Computed values

wurtzite-type AlN with boron substituted on 4.17% and lutetium on 4.17% of the cation sites (stress-free, single Al44B2Lu2N48 special quasirandom structure, collective polarization reversal through the hexagonal-BN-like intermediate) was studied in DFT (LDA) (remark: the same calculation in r2SCAN+rVV10 missed its lab check; real films switch at far lower fields), where its intrinsic E_c from the steepest slope of the path (forward) equals 28.9 MV/cm and its E_c (intrinsic, max. path slope, backward) equals 29.1 MV/cm.